First-principles data

Calculations on Nd2WC2 in P42/mnm, No. 136 with r²SCAN yield a mean Bader basin volume V_Bader of Nd of 20.4 Å3, a mean Bader basin volume V_Bader of W of 18.4 Å3 and a mean Bader basin volume V_Bader of C of 14.4 Å3. With r²SCAN, we obtain for Ta3V3C in Fd-3m a mean Bader basin volume V_Bader of Ta of 16.2 Å3, a mean Bader basin volume V_Bader of V of 13.2 Å3 and a mean Bader basin volume V_Bader of C of 11.5 Å3. Calculations on Sr2InBi4 in P-4m2, No. 115 with r²SCAN+rVV10 yield a mean Bader basin volume V_Bader of Sr of 21.2 Å3, a mean Bader basin volume V_Bader of In of 28.7 Å3 and a mean Bader basin volume V_Bader of Bi of 43.0 Å3. With r²SCAN, we obtain for SrIn2Ga2 in I4/mmm, No. 139 a mean Bader basin volume V_Bader of Sr of 21.6 Å3, a mean Bader basin volume V_Bader of In of 28.7 Å3 and a mean Bader basin volume V_Bader of Ga of 24.3 Å3. With r²SCAN+rVV10, we obtain for BaInGeF in P4/nmm, No. 129 a mean Bader basin volume V_Bader of Ba of 25.4 Å3, a mean Bader basin volume V_Bader of In of 23.5 Å3, a mean Bader basin volume V_Bader of Ge of 30.8 Å3 and a mean Bader basin volume V_Bader of F of 14.9 Å3. Calculations on PdSnSe in P213 with r²SCAN yield a mean Bader basin volume V_Bader of Pd of 19.2 Å3, a mean Bader basin volume V_Bader of Sn of 20.7 Å3 and a mean Bader basin volume V_Bader of Se of 23.5 Å3. Calculations on PtCuIn in P4/nmm, No. 129 with r²SCAN yield a mean Bader basin volume V_Bader of Pt of 21.8 Å3, a mean Bader basin volume V_Bader of Cu of 11.9 Å3 and a mean Bader basin volume V_Bader of In of 16.5 Å3. Calculations on La4Sb3Se in P2/c, No. 13 with r²SCAN+rVV10 yield a mean Bader basin volume V_Bader of La of 24.3 Å3, a mean Bader basin volume V_Bader of Sb of 43.9 Å3 and a mean Bader basin volume V_Bader of Se of 36.4 Å3. Calculations on HfTiAsP in P-3m1 with r²SCAN yield a mean Bader basin volume V_Bader of Hf of 13.4 Å3, a mean Bader basin volume V_Bader of Ti of 10.1 Å3, a mean Bader basin volume V_Bader of As of 24.5 Å3 and a mean Bader basin volume V_Bader of P of 22.0 Å3. Calculations on La2PdO5 in I4/m, No. 87 with r²SCAN yield a mean Bader basin volume V_Bader of La of 18.2 Å3, a mean Bader basin volume V_Bader of Pd of 13.8 Å3 and a mean Bader basin volume V_Bader of O of 14.1 Å3. Calculations on C8H7F3O in P212121, No. 19 with r²SCAN+rVV10 yield a mean Bader basin volume V_Bader of C of 9.5 Å3, a mean Bader basin volume V_Bader of H of 6.0 Å3, a mean Bader basin volume V_Bader of O of 15.3 Å3 and a mean Bader basin volume V_Bader of F of 15.1 Å3. With r²SCAN+rVV10, we obtain for C12H24AgI3S6 in C2/m a mean Bader basin volume V_Bader of Ag of 20.3 Å3, a mean Bader basin volume V_Bader of C of 8.8 Å3, a mean Bader basin volume V_Bader of H of 6.3 Å3, a mean Bader basin volume V_Bader of S of 22.1 Å3 and a mean Bader basin volume V_Bader of I of 47.8 Å3. Calculations on MgZrAs2 in R-3m, No. 166 with r²SCAN yield a mean Bader basin volume V_Bader of Mg of 6.2 Å3, a mean Bader basin volume V_Bader of Zr of 14.2 Å3 and a mean Bader basin volume V_Bader of As of 31.5 Å3. With r²SCAN, we obtain for Sc4Mg5Ni2 in P2/m, No. 10 a mean Bader basin volume V_Bader of Sc of 14.5 Å3, a mean Bader basin volume V_Bader of Mg of 22.3 Å3 and a mean Bader basin volume V_Bader of Ni of 31.7 Å3. Calculations on Cs2BiInBr6 in P21/c, No. 14 with r²SCAN+rVV10 yield a mean Bader basin volume V_Bader of Cs of 40.7 Å3, a mean Bader basin volume V_Bader of Bi of 22.2 Å3, a mean Bader basin volume V_Bader of In of 27.4 Å3 and a mean Bader basin volume V_Bader of Br of 42.2 Å3. With r²SCAN, we obtain for ZrTaMn2Ir2Al2 in P-4m2, No. 115 a mean Bader basin volume V_Bader of Zr of 12.9 Å3, a mean Bader basin volume V_Bader of Ta of 13.9 Å3, a mean Bader basin volume V_Bader of Mn of 13.4 Å3, a mean Bader basin volume V_Bader of Ir of 27.0 Å3 and a mean Bader basin volume V_Bader of Al of 8.0 Å3. With r²SCAN, we obtain for Pt8Cu2Sb in C2/m a mean Bader basin volume V_Bader of Pt of 16.4 Å3, a mean Bader basin volume V_Bader of Cu of 10.3 Å3 and a mean Bader basin volume V_Bader of Sb of 14.5 Å3. With r²SCAN+rVV10, we obtain for K3Pa3PuSe8 in R-3m, No. 166 a mean Bader basin volume V_Bader of K of 21.8 Å3, a mean Bader basin volume V_Bader of Pa of 22.1 Å3, a mean Bader basin volume V_Bader of Pu of 22.0 Å3 and a mean Bader basin volume V_Bader of Se of 38.4 Å3. Calculations on MgGe4V2O12 in P1, No. 1 with r²SCAN+U yield a mean Bader basin volume V_Bader of Mg of 5.1 Å3, a mean Bader basin volume V_Bader of Ge of 7.7 Å3, a mean Bader basin volume V_Bader of V of 8.2 Å3 and a mean Bader basin volume V_Bader of O of 14.7 Å3. Calculations on CaZrFe2Si2C in Cm, No. 8 with r²SCAN yield a mean Bader basin volume V_Bader of Ca of 12.0 Å3, a mean Bader basin volume V_Bader of Zr of 14.5 Å3, a mean Bader basin volume V_Bader of Fe of 13.2 Å3, a mean Bader basin volume V_Bader of Si of 18.7 Å3 and a mean Bader basin volume V_Bader of C of 13.1 Å3. With r²SCAN, we obtain for Sc2MnZn16 in R3m, No. 160 a mean Bader basin volume V_Bader of Sc of 12.9 Å3, a mean Bader basin volume V_Bader of Mn of 14.1 Å3 and a mean Bader basin volume V_Bader of Zn of 15.3 Å3. With r²SCAN, we obtain for Ba2In4GaGe3 in P-4m2, No. 115 a mean Bader basin volume V_Bader of Ba of 28.7 Å3, a mean Bader basin volume V_Bader of In of 26.0 Å3, a mean Bader basin volume V_Bader of Ga of 24.9 Å3 and a mean Bader basin volume V_Bader of Ge of 28.1 Å3. Calculations on Cs2CoU3O12 in R-3m, No. 166 with r²SCAN+U yield a mean Bader basin volume V_Bader of Cs of 38.1 Å3, a mean Bader basin volume V_Bader of Co of 6.7 Å3, a mean Bader basin volume V_Bader of U of 14.2 Å3 and a mean Bader basin volume V_Bader of O of 15.2 Å3. Calculations on lanthanum orthotellurate in P321, No. 150 with r²SCAN yield a mean Bader basin volume V_Bader of La of 19.3 Å3, a mean Bader basin volume V_Bader of Te of 8.6 Å3 and a mean Bader basin volume V_Bader of O of 15.4 Å3. With r²SCAN+rVV10, we obtain for Ca3BiBr3 in Pm-3m, No. 221 a mean Bader basin volume V_Bader of Ca of 14.8 Å3, a mean Bader basin volume V_Bader of Bi of 52.8 Å3 and a mean Bader basin volume V_Bader of Br of 42.7 Å3. With r²SCAN, we obtain for SrZnGaAl2 in Imm2, No. 44 a mean Bader basin volume V_Bader of Sr of 19.1 Å3, a mean Bader basin volume V_Bader of Zn of 20.8 Å3, a mean Bader basin volume V_Bader of Ga of 28.3 Å3 and a mean Bader basin volume V_Bader of Al of 18.1 Å3. With r²SCAN, we obtain for La5Si2BO13 in Pm, No. 6 a mean Bader basin volume V_Bader of La of 18.2 Å3, a mean Bader basin volume V_Bader of Si of 2.7 Å3, a mean Bader basin volume V_Bader of B of 1.3 Å3 and a mean Bader basin volume V_Bader of O of 14.5 Å3. Calculations on Ba4SrBi3O12 in C2/m, No. 12 with r²SCAN yield a mean Bader basin volume V_Bader of Ba of 24.1 Å3, a mean Bader basin volume V_Bader of Sr of 15.1 Å3, a mean Bader basin volume V_Bader of Bi of 13.2 Å3 and a mean Bader basin volume V_Bader of O of 14.9 Å3. Calculations on CaYRhGa in Amm2 with r²SCAN yield a mean Bader basin volume V_Bader of Ca of 14.7 Å3, a mean Bader basin volume V_Bader of Y of 18.2 Å3, a mean Bader basin volume V_Bader of Rh of 32.0 Å3 and a mean Bader basin volume V_Bader of Ga of 28.1 Å3. With r²SCAN+rVV10, we obtain for Bi2Cu2ScO4Te2 in I4/mmm, No. 139 a mean Bader basin volume V_Bader of Bi of 20.2 Å3, a mean Bader basin volume V_Bader of Cu of 13.3 Å3, a mean Bader basin volume V_Bader of Sc of 8.8 Å3, a mean Bader basin volume V_Bader of O of 13.0 Å3 and a mean Bader basin volume V_Bader of Te of 31.3 Å3. Calculations on YRhO3 in Cmcm with r²SCAN yield a mean Bader basin volume V_Bader of Y of 11.4 Å3, a mean Bader basin volume V_Bader of Rh of 11.8 Å3 and a mean Bader basin volume V_Bader of O of 10.8 Å3. Calculations on Sc2HBr3 in C2/m, No. 12 with r²SCAN+rVV10 yield a mean Bader basin volume V_Bader of Sc of 12.5 Å3, a mean Bader basin volume V_Bader of H of 8.7 Å3 and a mean Bader basin volume V_Bader of Br of 35.5 Å3.